GdGaO3 (gadolinium orthogallate) (space group Pm-3m, No. 221) was studied in TPSSh (remark: doubtful: the result may have an error that comes from the set-up or the analysis), where its onset of strong absorption (10 per μm) equals 4.473 eV, its reflectance at 589 nm equals 13.32 %, its refractive index at 589 nm equals 2.150, its refractive index at 193 nm equals 2.513 and its extinction coefficient at 193 nm equals 0.226.
Ag2CuPS4 (space group I-42m) was studied in HSE06, where its onset of strong absorption (10 per μm) equals 2.622 eV, its reflectance at 589 nm equals 27.69 %, its refractive index at 589 nm equals 3.220, its extinction coefficient at 589 nm equals 0.058, its refractive index at 193 nm equals 2.295 and its extinction coefficient at 193 nm equals 1.351.
Pb2CuInO3S (space group P4/nmm, No. 129) was studied in M06-SX, where its onset of strong absorption (10 per μm) equals 2.683 eV, its reflectance at 589 nm equals 23.31 %, its refractive index at 589 nm equals 2.858, its extinction coefficient at 589 nm equals 0.153, its refractive index at 193 nm equals 2.289 and its extinction coefficient at 193 nm equals 1.845.
Within r2SCAN+D3(BJ), Kr (krypton) (space group R-3m, No. 166) is found to have an onset of strong absorption (10 per μm) of 8.734 eV, a reflectance at 589 nm of 3.396 %, a refractive index at 589 nm of 1.452, an extinction coefficient at 589 nm of 0.000, a refractive index at 193 nm of 1.564 and an extinction coefficient at 193 nm of 0.000. When Kr (solid, Fm-3m) is measured, the refractive index is 1.346 (at 546.1 nm, solid at the triple point).
Within r2SCAN, BaZn2Si2O7 (space group Cmcm, No. 63) (applied [100]–[001] shear of +3%) is found to have an onset of strong absorption (10 per μm) of 5.790 eV, a reflectance at 589 nm of 6.940 %, a refractive index at 589 nm of 1.715, an extinction coefficient at 589 nm of 0.000, a refractive index at 193 nm of 1.938 and an extinction coefficient at 193 nm of 0.250.
Zn5HgTe6 (space group P1) was studied in r2SCAN, where its onset of strong absorption (10 per μm) equals 1.881 eV, its reflectance at 589 nm equals 41.53 %, its refractive index at 589 nm equals 4.433, its refractive index at 193 nm equals 1.278 and its extinction coefficient at 193 nm equals 2.258.
K2NiF4-type barium orthostannate (at 3 GPa) was studied in PBEsol, where its onset of strong absorption (10 per μm) equals 4.218 eV, its reflectance at 589 nm equals 14.13 %, its refractive index at 589 nm equals 2.205, its extinction coefficient at 589 nm equals 0.000, its refractive index at 193 nm equals 2.376 and its extinction coefficient at 193 nm equals 1.007.
Within r2SCAN, MgCd2Zn2O5 (space group C2) is found to have an onset of strong absorption (10 per μm) of 2.855 eV, a reflectance at 589 nm of 12.11 %, a refractive index at 589 nm of 1.982, an extinction coefficient at 589 nm of 0.356, a refractive index at 193 nm of 1.818 and an extinction coefficient at 193 nm of 0.514.
CrSi2 (chromium disilicide) (space group Fddd, No. 70) (applied [010]–[100] shear of +3.38%) was studied in HSE06, where its onset of strong absorption (10 per μm) equals 1.426 eV, its reflectance at 589 nm equals 41.78 %, its refractive index at 589 nm equals 4.466, its extinction coefficient at 589 nm equals 0.896, its refractive index at 193 nm equals 3.289 and its extinction coefficient at 193 nm equals 3.549. Measurements on CrSi2 (P6222) find a refractive index of 2.702 (at 590.4 nm, polycrystalline film).
Tl2SnSeTe (space group P21/m, No. 11) (at the lattice parameters of K2SnSeTe) was studied in mTASK (remark: doubtful), where its onset of strong absorption (10 per μm) equals 1.881 eV and its reflectance at 589 nm equals 29.12 %.
NiWO4 (space group P2/c) (+2% biaxial strain in the (010) plane) was studied in PBEsol, where its onset of strong absorption (10 per μm) equals 2.290 eV, its reflectance at 589 nm equals 29.12 %, its refractive index at 589 nm equals 3.313, its extinction coefficient at 589 nm equals 0.309, its refractive index at 193 nm equals 1.735 and its extinction coefficient at 193 nm equals 1.149.
LuScCu2O2Se2 (space group P4mm, No. 99) (-4.5% [110] uniaxial strain, lateral dimensions fixed) was studied in r2SCAN, where its onset of strong absorption (10 per μm) equals 2.555 eV, its reflectance at 589 nm equals 28.55 %, its refractive index at 589 nm equals 3.293, its extinction coefficient at 589 nm equals 0.087, its refractive index at 193 nm equals 2.722 and its extinction coefficient at 193 nm equals 1.893.